Formula & Theory & Remark & Result \\
\hline
glassy Si0.91Y0.09O1.96 & r2SCAN with HSE06's shift & a learned potential made the glass & computed Tauc gap 6.59 eV; refractive index at 633 nm 1.519 \\
melt-quenched amorphous Ge6As19S75 (at.%) & r2SCAN with HSE06's shift & a learned potential made the glass; this method failed a lab check: Tauc gap, between like materials & computed Tauc gap 2.28 eV \\
melt-quenched amorphous (SiO2)0.693(Y2O3)0.196(La2O3)0.111 & DFT (r2SCAN) & a learned potential made the glass & static dielectric constant 11.4 \\
melt-quenched amorphous (SiO2)0.621(Al2O3)0.242(MgO)0.137 & DFT (r2SCAN) & a learned potential made the glass & static dielectric constant 5.99 \\